the Y8RuCu2 (100) surface (No. 12) (8.1 Å film) was studied in r2SCAN+D3(BJ)-ATM, where its electron work function equals 3.04 eV.
Within HISS, the ordered SnAs0.8P0.2 (100) surface (No. 139) (4.0 Å film) is found to have an electron work function of 5.45 eV.